Computed values

With PET-OMat-S (machine-learned potential), we obtain for monoclinic Bi3AsSb4Se6Te6 (space group Pm) (remark: doubtful: it includes the strain energy of another functional's geometry) an energy of mixing ΔE_mix (reference states: Bi2Sb2Se3Te3 and As2Sb2Se3Te3, both in space group Cm) of 8.026 meV/atom.